Within DFT (r2SCAN), NaBS2O8 [P2/c] (at 300 K) is found to have a frequency below which heat is carried in 100 nm grains (50%) of 87 cm-1.
Cu<sub>2</sub>CoF<sub>6</sub> [Cc] (temp. 300 K) was studied in r2SCAN+U, where its frequency below which heat is carried in 100 nm grains (50%) equals 58 cm-1 and its frequency below which heat is carried in 100 nm grains (90%) equals 312 cm-1.
SbB<sub>3</sub>O<sub>6</sub> [C2] (temp. 600 K) was studied in DFT (r2SCAN), where its frequency below which heat is carried in 100 nm grains (50%) equals 86 cm-1.
Within DFT (r2SCAN), K<sub>2</sub>CaSi<sub>2</sub>O<sub>5</sub>(CO<sub>3</sub>) [P6<sub>3</sub>22] (temp. 300 K) is found to have a frequency below which heat is carried in 100 nm grains (50%) of 141 cm-1.
Within DFT (r2SCAN), La<sub>3</sub>AuO<sub>6</sub> [P2/m] (temp. 300 K) is found to have a frequency below which heat is carried in 100 nm grains (50%) of 87 cm-1 and a frequency below which heat is carried in 100 nm grains (90%) of 421 cm-1.
Within r2SCAN+U, tavorite-type lithium iron sulfate fluoride (temp. 300 K) is found to have a frequency below which heat is carried in 100 nm grains (90%) of 186 cm-1.
Mn4P6N12S [I-43m] (at 600 K) was studied in DFT (r2SCAN), where its frequency below which heat is carried in 100 nm grains (50%) equals 88 cm-1 and its frequency below which heat is carried in 100 nm grains (90%) equals 455 cm-1.
witherite (barium carbonate) [Pnma] (temp. 300 K) was studied in DFT (r2SCAN), where its frequency below which heat is carried in 100 nm grains (90%) equals 140 cm-1.